DFT results

crystal, space group, theory, result
YNiGa, Pnma, r2SCAN, Im ε_inter at ħω = 3 eV 11; Im ε_inter at ħω = 5 eV 6.8
ScAu3Al2, P6_3/mmc, r2SCAN, Im ε_inter at ħω = 0.5 eV 23; Im ε_inter at ħω = 0.75 eV 44; Im ε_inter at ħω = 1 eV 53; Im ε_inter at ħω = 1.25 eV 46; Im ε_inter at ħω = 1.5 eV 31; Im ε_inter at ħω = 2 eV 20
CaCu2AgAl2, Cmmm, r2SCAN, Im ε_inter at ħω = 3 eV 8.7; Im ε_inter at ħω = 5 eV 6.1
LiPb2PdO6, P21/c, r2SCAN, Im ε_inter at ħω = 3 eV 6.2; Im ε_inter at ħω = 5 eV 6.0
Pd7Ga, Fm-3m, r2SCAN, Im ε_inter at ħω = 0.5 eV 181; Im ε_inter at ħω = 0.75 eV 100; Im ε_inter at ħω = 1 eV 53; Im ε_inter at ħω = 1.25 eV 32; Im ε_inter at ħω = 1.5 eV 30; Im ε_inter at ħω = 2 eV 17
MoIrZn, P4mm, r2SCAN, Im ε_inter at ħω = 0.5 eV 37; Im ε_inter at ħω = 0.75 eV 39; Im ε_inter at ħω = 1 eV 34; Im ε_inter at ħω = 1.25 eV 33; Im ε_inter at ħω = 1.5 eV 32; Im ε_inter at ħω = 2 eV 33
Zr9Ni2P4, P4/mbm, r2SCAN, Im ε_inter at ħω = 3 eV 13; Im ε_inter at ħω = 5 eV 10
Ag5Ga7, C2/m, r2SCAN, Im ε_inter at ħω = 0.5 eV 179; Im ε_inter at ħω = 0.75 eV 107; Im ε_inter at ħω = 1 eV 63; Im ε_inter at ħω = 1.25 eV 43; Im ε_inter at ħω = 1.5 eV 30; Im ε_inter at ħω = 2 eV 23
Mn3Fe3Ge2, P-6m2, r2SCAN, Im ε_inter at ħω = 0.5 eV 59; Im ε_inter at ħω = 0.75 eV 46; Im ε_inter at ħω = 1 eV 37; Im ε_inter at ħω = 1.25 eV 30; Im ε_inter at ħω = 1.5 eV 26; Im ε_inter at ħω = 2 eV 23
TiMo3N4, Pm-3m, r2SCAN, Im ε_inter at ħω = 0.5 eV 97; Im ε_inter at ħω = 0.75 eV 47; Im ε_inter at ħω = 1 eV 59; Im ε_inter at ħω = 1.25 eV 53; Im ε_inter at ħω = 1.5 eV 42; Im ε_inter at ħω = 2 eV 17
ZrTaNi2, Amm2, r2SCAN, Im ε_inter at ħω = 0.5 eV 56; Im ε_inter at ħω = 0.75 eV 55; Im ε_inter at ħω = 1 eV 49; Im ε_inter at ħω = 1.25 eV 35; Im ε_inter at ħω = 1.5 eV 26; Im ε_inter at ħω = 2 eV 21
Hf3Au4Si2, P-62m, r2SCAN, Im ε_inter at ħω = 3 eV 20; Im ε_inter at ħω = 5 eV 10